Task: estimate the r2SCAN result for LuWN$_{3}$ [R3c, No. 161].
Answer: static ε$_{r}$ 54

Task: estimate the LDA result for ordered Mg$_{0.5}$Hg$_{0.5}$SnAs$_{1.5}$P$_{0.5}$ [P1, No. 1] (+1.5% biaxial strain in the (001) plane).
Answer: atomic volume 27 Å^3/atom